DFT results

| Formula | Symmetry | Theory | Result |
|---|---|---|---|
| ZnCdPt2 | P4/mmm | r²SCAN | mean force-constant self-term for Pt 132 N/m; mean force-constant self-term for Cd 116 N/m; mean force-constant self-term for Zn 123 N/m |
| BiSbSe3 | Pnma | r2SCAN+rVV10 | mean force-constant self-term for Bi 92 N/m; mean force-constant self-term for Sb 90 N/m; mean force-constant self-term for Se 79 N/m |
| BeMgS2 | Cm | r²SCAN | mean force-constant self-term for Mg 127 N/m; mean force-constant self-term for Be 116 N/m; mean force-constant self-term for S 154 N/m |
| InScZnF6 | P312 | r²SCAN | mean force-constant self-term for Zn 173 N/m; mean force-constant self-term for Sc 315 N/m; mean force-constant self-term for In 23 N/m; mean force-constant self-term for F 97 N/m |